Formula	Symmetry	Case	Method	CBM depth below vacuum [eV]	experiment
orthorhombic PbF₂(001) surface	-	3.9 Å film	HSE06@PBE	2.2	-
2H-SiC(10-10) surface	P6₃mc	5.4 Å film, hydrogen-capped	HSE06@PBE	1.2	-
rh-In₂O₃(0001) surface	-	4.9 Å film	PBE+rVV10L	4.5	In2O3 (Ia-3): electron affinity 4.45 eV
F6 Li2 Pt1(001) surface	P4₂/mnm	18.3 Å film	GGA-PBEsol	4.6	-